Calculated properties

We ran HSE06 on r²SCAN geometries on AlP (space group F-43m) (in tension along [111], other stresses relaxed) (remark: on a coarse k-mesh that may miss the band edges) and found that its bandgap at the r2SCAN peak stress is 1.51 eV.
When ZrO$_2$ (zirconium dioxide) (space group No. 14) (baddeleyite structure, axes a < b < c, β = 99°, in shear on (011) along [100], other stresses relaxed) is calculated with HSE06 on r²SCAN geometries (remark: on a coarse k-mesh that may miss the band edges), the bandgap at the r2SCAN peak stress is 5.25 eV.
When GaSb (gallium antimonide) (space group No. 216) (in compression along [111], other stresses relaxed) is calculated with HSE06 on r²SCAN geometries (remark: past the first instability in r2SCAN; on a coarse k-mesh that may miss the band edges), the bandgap at the r2SCAN peak stress is 0.00 eV.
We ran r²SCAN+rVV10 on cleavage on the (001) plane of SnO (space group P4/nmm) (litharge structure, cut between atomic planes 2.48 Å apart, with Sn outermost on both sides) (remark: on a k-mesh that may miss the band edges) and found that its calculated energy gap E$_g$ with the separation across the cleavage plane rigidly increased by 1.4 Å is 0.31 eV, its calculated energy gap E$_g$ with the separation across the cleavage plane rigidly increased by 1.9 Å is 0.34 eV, its calculated energy gap E$_g$ with the separation across the cleavage plane rigidly increased by 2.6 Å is 0.36 eV and its calculated energy gap E$_g$ with the separation across the cleavage plane rigidly increased by 3.6 Å is 0.37 eV.
We ran HSE06 on r²SCAN geometries on MgF2 (space group P42/mnm) (rutile-type structure, in tension along [110], other stresses relaxed) (remark: past the first instability in r2SCAN; on a coarse k-mesh that may miss the band edges) and found that its bandgap at the r2SCAN peak stress is 8.78 eV.
We ran r²SCAN on cleavage along the (111) plane of InAs (indium(III) arsenide) (space group No. 216) (cut between atomic planes 2.65 Å apart, with In outermost on one side and As on the other) (remark: on a k-mesh that may miss the band edges) and found that its calculated energy gap E$_g$ with the separation across the cleavage plane rigidly increased by 0.15 Å is 0.00 eV, its calculated energy gap E$_g$ with the separation across the cleavage plane rigidly increased by 0.3 Å is 0.00 eV, its calculated energy gap E$_g$ with the separation across the cleavage plane rigidly increased by 0.45 Å is 0.00 eV, its calculated energy gap E$_g$ with the separation across the cleavage plane rigidly increased by 0.6 Å is 0.00 eV, its calculated energy gap E$_g$ with the separation across the cleavage plane rigidly increased by 0.8 Å is 0.00 eV and its calculated energy gap E$_g$ with the separation across the cleavage plane rigidly increased by 1.05 Å is 0.00 eV.
We ran HSE06 on r²SCAN geometries on ZnO (zinc(II) oxide) (space group No. 186) (wurtzite structure, in biaxial tension in (11-20), equal strains in the plane, free along its normal) (remark: on a coarse k-mesh that may miss the band edges) and found that its bandgap at the r2SCAN peak stress is 1.30 eV.
We ran HSE06 on r²SCAN geometries on AlAs (space group F-43m) (under a constant hydrostatic pressure of 4 GPa, in tension along [111], other stresses relaxed, stress and strain counted from the hydrostatic state) (remark: on a coarse k-mesh that may miss the band edges) and found that its bandgap at the r2SCAN peak stress is 0.46 eV.
When BeSe (beryllium selenide) (space group No. 216) (in tension along [100], other stresses relaxed) is calculated with HSE06 on r²SCAN geometries (remark: past the first instability in r2SCAN; on a coarse k-mesh that may miss the band edges), the bandgap at the r2SCAN peak stress is 0.00 eV.
When BAs (boron arsenide) (space group No. 216) (under a constant hydrostatic tension of 2 GPa, in tension along [111], other stresses relaxed, stress and strain counted from the hydrostatic state) is calculated with r²SCAN (remark: on a k-mesh that may miss the band edges), the calculated bandgap under a tensile strain of 12.5% is 0.83 eV, the calculated bandgap under a tensile strain of 14.1% is 0.61 eV, the calculated bandgap under a tensile strain of 15% is 0.52 eV, the calculated bandgap under a tensile strain of 16.2% is 0.52 eV and the calculated bandgap under a tensile strain of 17.5% is 0.68 eV.
We ran r²SCAN on SnO$_2$ (stannic oxide) (space group No. 136) (rutile-type structure, in tension along [110], other stresses relaxed) (remark: on a k-mesh that may miss the band edges; past the first instability in r2SCAN) and found that its calculated bandgap under a tensile strain of 10% is 1.28 eV, its calculated bandgap under a tensile strain of 12.5% is 1.22 eV, its calculated bandgap under a tensile strain of 15% is 1.18 eV, its calculated bandgap under a tensile strain of 17.5% is 1.14 eV and its calculated bandgap under a tensile strain of 20% is 1.11 eV.
When cleavage along the (110) plane of SrTiO$_3$ (STO) (space group No. 221) (cubic perovskite structure, a cut that shares one atomic plane's atoms between the two sides, with O outermost on both sides) is calculated with r²SCAN (remark: in r2SCAN the structure is unstable, or nearly so, even before it's strained; this cut was chosen for its relaxed work, and a flat one may break fewer bonds; on a k-mesh that may miss the band edges), the calculated electronic band gap (cleaved without relaxation, surfaces far apart) is 1.25 eV.
When an ordered alloy with B substituting for 1 of 8 Ga atoms in GaAs (gallium(III) arsenide) (space group No. 216) (neutral Ga7BAs8 cell of symmetry F-43m, in tension along [111], other stresses relaxed) is calculated with HSE06 on r²SCAN geometries (remark: the structure may change to another form before the highest stress; on a coarse k-mesh that may miss the band edges), the HOMO–LUMO gap at the maximum r2SCAN stress (zero if the dopant introduces carriers) is 0.00 eV.
We ran r²SCAN on cleavage on the (100) plane of SiC (space group F-43m) (cut between atomic planes 1.09 Å apart, with Si outermost on one side and C on the other) (remark: on a k-mesh that may miss the band edges) and found that its calculated energy gap E$_g$ with the separation across the cleavage plane rigidly increased by 1.05 Å is 0.00 eV, its calculated energy gap E$_g$ with the separation across the cleavage plane rigidly increased by 1.4 Å is 0.00 eV, its calculated energy gap E$_g$ with the separation across the cleavage plane rigidly increased by 1.9 Å is 0.00 eV, its calculated energy gap E$_g$ with the separation across the cleavage plane rigidly increased by 2.6 Å is 0.00 eV and its calculated energy gap E$_g$ with the separation across the cleavage plane rigidly increased by 3.6 Å is 0.00 eV.